Calculated properties

Q: What does r²SCAN on r²SCAN+rVV10 geometries give for a surface Ir atom (bonded to 9 Ir, and to 2 C of the adsorbate; 1.0 Å below the adsorbate-free surface's top heavy atom) beside intact adsorbed C2H4 on Ir(111) slab with a p(2×2) array of O adatoms in threefold fcc positions (¼ monolayer) (coverage = 0.98/nm2)?
A: The Bader atomic charge q(Ir) in the electronic ground state is 0.07 e and the atoms-in-molecules (AIM) charge on Ir with the core vacancy present and its charge counted is -0.09 e.